First-principles data

Calculations on Pd on Hf's site in monoclinic HfO2 in P21/c (charge -3, spin 1/2, about C1 symmetry, nucleus: Hf with 7 O at 1.95 to 2.29 Å, 3.67 Å from the atom with the most spin) with r2SCAN on HSE06 geometries (remark: hardly checked against measurements for such a metal; the isotropic part lacks core polarization) yield an isotropic hyperfine coupling constant of ¹⁷⁷Hf of 4.60 MHz and a ¹⁷⁷Hf anisotropic hyperfine parameter b (A∥ = a + 2b) of -0.41 MHz.